Simulation summary

crystal  space group  system  theory  result
In5As4Sb  R3m  -1.5% uniaxial strain along [11-20]  PET-MAD-S 1.6 (machine-learned potential)  average volume per atom 29.5 Å³/atom
Pd7Co  Fm-3m  -  MACE-MPA-0 (machine-learned potential)  min. optical phonon freq. at Γ (imag. as negative) 57.58 1/cm